{"compound": "a-InGaZnO4 (cooling rate 3 K/ps)", "system": "Zn atom (bonded to 4 O; 3.15 Å from the defect) at interstitial H (charge -1; as a hydroxyl; nearest metals Ga at 2.4 Å, Zn at 2.5 Å, Zn at 2.6 Å, In at 2.7 Å and In at 2.8 Å)", "method": "LAK on r2SCAN geometries", "remark": "such values missed their lab check; a learned potential made the glass; metals trap two of the electrons, and in HSE06 such forms are almost never as stable as charge +1; includes a lasting rearrangement of the glass", "⁶⁷Zn NQCC (C_Q) [MHz]": -21.5}